First-principles data

WC run on Pb12S10TeSe [C2/m] (remark: doubtful: it includes the strain energy of another functional's geometry) finished: excess enthalpy over a mechanical mixture of P2/m Pb6S5Se and P2/m Pb6S5Te = 0.994 meV atom⁻¹